First-principles data

Calculations on neutral H in an interstitial position in Cd2Zn2SSe3 [P3m1, #156] (32-atom simulation cell) with DFT-r2SCAN yield a largest shift of a host atom of 0.468 Å. With DFT-HSE06, we obtain for FrNa2SbS4 [I-42m, #121] a calculated widest gap near the Fermi level of 3.417 eV and a calculated gap between filled and empty levels of 3.417 eV. With DFT-PBEsol, we obtain for Si substituting for As in CdSnPAs [I212121] (1 in 10) (remark: doubtful: it relaxed to a cell whose proportions differ from the given one's by over 8%) a substitution energy of 1.24 eV. Calculations on CdHg2Zn2Te5(100) [C2, #5] (10.0-Å-thick slab) with DFT-PBEsol yield an electron affinity of 4.04 eV. With DFT-PBEsol, we obtain for Co8Au [I4/mmm, #139] a formation energy of 0.08 eV/atom. With MS-B86bl, we obtain for a thin (001)-oriented layer of Rb (~11 Å thick, outermost Rb replaced by Na) a calculated band gap of 0.00 eV. With DFT-r2SCAN, we obtain for neutral interstitial Cd in ordered CdS0.25Se0.75 [Pm, #6] (32-atom supercell, elemental reference states) a formation energy of 2.08 eV. With DFT-PBEsol, we obtain for Mg4ScTi3Rh4Pt4 [P-42m, #111] a density of states within about 0.4 eV of the Fermi level of 0.566 states/eV per atom.